Calculations on MgZrNiZn [F-43m, No. 216] with r²SCAN yield an absorption of a small sphere in water (400 to 700 nm) of 14 μm²/μm³ and an absorption of a small sphere in water (700 to 1350 nm) of 6.2 μm²/μm³.